DFT results

r2SCAN molecular dynamics gives the recoil ejection of F from the surface of fluorinated bixbyite In2O3(111), with 3.4 bridging F per nm² (kick along the outward normal to the F atom, which has 2 F-In bonds to the surface and is outermost, 1.78 nm² cell at 0 K, one trajectory after a recoil of 5.29 eV) (remark: the fragment may still share charge with the slab where its flight was stopped) a restoring force on F at 7.51 fs of 2.16 eV/Å, a restoring force on F at 15.91 fs of 2.30 eV/Å, a restoring force on F at 24.12 fs of 1.90 eV/Å, a restoring force on F at 35.95 fs of 1.10 eV/Å, a restoring force on F at 50 fs of 0.49 eV/Å and a restoring force on F at 63.13 fs of 0.31 eV/Å.
r2SCAN molecular dynamics predicts that the recoil ejection of F from the surface of rearranged form of fluorinated wurtzite ZnO(10-10), with F (kick along the outward normal to the F atom, which has 3 F-Zn bonds to the surface and lies 1.93 Å below the highest atom, 1.34 nm² cell at 0 K, one trajectory after a recoil of 7.238 eV) has a restoring force on F at 64.09 fs of 0.64 eV/Å and a restoring force on F at 81.53 fs of 0.25 eV/Å.